First-principles data

Task: estimate the DD-PBE0 on HSE06 geometries result for a Ti substitutional on Si next to an O interstitial defect in 4H-SiC [P6₃mc] (4H polytype, charge -1, spin 1/2, on the quasi-cubic site of Si, about Cs symmetry, nucleus: Ti with 1 O at 1.95 Å and 4 C at 2.03 to 2.08 Å, part of the defect and with the most spin) (remark: transition-metal guests' couplings missed their lab check; this charge is never the stable one; sensitive to the k-mesh; rough, as it's sensitive to the k-mesh; the orbital term is left out, and may be large).
Answer: axial ⁴⁷Ti hyperfine coupling b (A∥ = a + 2b) -9.41 MHz